Computed values

zinc-blende hafnium(IV) carbide (F-43m) by GGA-PBEsol -> E$_f$ -0.29 eV atom⁻¹; vs experiment: HfC (NaCl type, Fm-3m): formation enthalpy = -219 kJ/mol